First-principles data

| compound | method | remark | C-Si distance in the transition state (breaking bond) [Å] | magnitude of the transition state's imaginary frequency (rigid slab) [cm-1] | net Bader charge on the adsorbate in the transition state [e] | zero-point correction to the forward barrier [eV] |
|---|---|---|---|---|---|---|
| SiHCH3* → CH3* + SiH* on Si-terminated TaSi2(10-12) | rev-vdW-DF2 | - | 2.44 | 148 | -0.38 | -0.03 |
| SiI3CH2CHCH2* decomposition to CH2CHCH2* + SiI3* on an Si-terminated MnP-type RhSi(011) slab with axes labelled so that b < a < c | rev-vdW-DF2 | a reactant or product has no intact minimum | 2.43 | 204 | -0.82 | -0.05 |
| reaction SiC* → C* + Si* on Si-terminated tetragonal WSi2(112) | rev-vdW-DF2 | the surface itself rearranges | 2.82 | 143 | -1.78 | -0.02 |
| the reaction SiICH3* → CH3* + SiI* on Si-terminated NbSi2(10-12) | rev-vdW-DF2 | the surface itself rearranges | 2.25 | 251 | -0.50 | -0.03 |
| splitting of SiCl2CH3* into CH3* and SiCl2* on the C54-TiSi2(111) surface with silicon as the outermost layer | rev-vdW-DF2 | - | 2.27 | 211 | -0.61 | -0.03 |
| dissociation step *SiHCH3 → *CH3 + *SiH on the (110) facet of W | rev-vdW-DF2 | - | 2.32 | 309 | -0.40 | -0.03 |
| dissociation step *SiH2CH3 → *CH3 + *SiH2 on the (0001) facet of Ru | rev-vdW-DF2 | the barrier may be far too high, as the path may not begin at the reactant's lowest pose | 2.28 | 195 | 0.22 | 0.00 |
| cyclo[C(CH2CH3)(SiCl)CHCHCHCH]* dissociation to (EtCp)* and SiCl* over Si-terminated IrSi(011) (indexed with b < a < c) | rev-vdW-DF2 | - | 2.38 | 59 | -0.47 | -0.03 |
| SiFCH3(a) → CH3(a) + SiF(a), CoSi(100), Co/Si termination | rev-vdW-DF2 | - | 2.58 | 75 | 0.04 | -0.01 |
| the reaction SiI2CH2CHCH2* → CH2CHCH2* + SiI2* on Ni-terminated δ-Ni2Si(100) (axes b < a < c) | rev-vdW-DF2 | - | 2.38 | 76 | -0.02 | -0.04 |
| EtCp–SiCl2 bond cleavage in adsorbed cyclo[C(CH2CH3)(SiCl2)CHCHCHCH] on Si-terminated CoSi2(111) (both fragments adsorbed) | rev-vdW-DF2 | - | 2.70 | 133 | -1.15 | -0.04 |
| the reaction cyclo[C(CH3)(SiCl2)CHCHCHCH]* → (MeCp)* + SiCl2* on Si-terminated PtSi(011) (axes b < a < c) | rev-vdW-DF2 | a much lower path may exist | 2.63 | 108 | -0.27 | -0.05 |
| SiHCH3* dissociation to CH3* + SiH* over the Ru/Si-terminated CsCl-type RuSi(110) slab | rev-vdW-DF2 | - | 2.26 | 162 | 0.03 | -0.02 |
| elementary step SiClCH3(ad) → CH3(ad) + SiCl(ad) on TiSi(210) terminated by Si atoms (axis order b < c < a) | rev-vdW-DF2 | - | 3.09 | 99 | -0.79 | -0.09 |
| EtCp–SiH3 bond cleavage in adsorbed cyclo[C(CH2CH3)(SiH3)CHCHCHCH] on Si-terminated NiSi2(111) (both fragments adsorbed) | rev-vdW-DF2 | - | 2.09 | 119 | -0.11 | -0.04 |
| decomposition of surface-bound SiC into carbon and Si adatoms on Mo(321) | rev-vdW-DF2 | - | 3.76 | 88 | -1.44 | -0.02 |